DFT results

According to r2SCAN+rVV10, the band of the Ga-O stretch of OH bonded to Ga (one mode per cell) at the reacting site before the step O-AlCl2* + H2O → O-AlCl(OH)* + HCl (earlier: AlCl3 monomer binds at O-H and loses Cl as HCl) on amorphous InGaZnO4 with 6.9 OH per nm² (1.2 nm² cell) (remark: such values missed their lab check in r2SCAN+rVV10; one small patch, and a learned potential made the glass) has a harm. freq. of 628 cm^-1. According to rev-vdW-DF2, the band of the O-C stretch of CH2 bonded to C and O (the highest in wavenumber of 3 such; one mode per cell) at the reacting site after the step O-H* + Hf(OEt)4 → O-Hf(OEt)3* + EtOH on α-cristobalite SiO2(101) surface with 4.9 single silanol groups per nm² (computational cell 1.6 nm² in area) (remark: such values missed their lab check in r2SCAN+rVV10; the product may have lower forms) has a harm. freq. of 1159 cm^-1. At the PBEsol level, the band of the up-and-down vibration of H bonded to three Rh (2 modes per cell) at the reacting site after the step H2 → H* + H* (H2 dissociates at a bond to H) on clean (111) surface of rhodium (computational cell 1.0 nm² in area) (remark: such values missed their lab check in r2SCAN+rVV10; the product may have lower forms) shows an ω_harm (intensity-weighted mean) of 1131 cm^-1. At the r2SCAN+rVV10 level, the band of the O-H stretch of hydrogen-bonded OH bonded to two Al (the higher in wavenumber of 2 such; one mode per cell) at the reacting site after the step O-H* + (O)2MoF4* → (O)3MoF3* + HF (earlier: MoF6 binds at O-H and loses F as HF, then the grafted group loses F as HF to another O-H) on α-Al2O3(0001) (hydroxylated, bridging OH: 15.3 nm⁻²) (computational cell 1.4 nm² in area) (remark: such values missed their lab check in r2SCAN+rVV10; the product may have lower forms) shows a harm. freq. of 3604 cm^-1 and a harmonic frequency of the deuterated isotopologue (D replacing H) of 2624 cm^-1.